Calculated properties

With PBE+U, we obtain for ScAg2CoF7 in Imma a total magnetic moment per atom of 0.00 Bohr magnetons per atom.
With r2SCAN meta-GGA, we obtain for KSbS2 in C2/c a d_min(K–first shell) of 3.226 angstrom and a maximum first-shell bond length around potassium of 3.231 angstrom.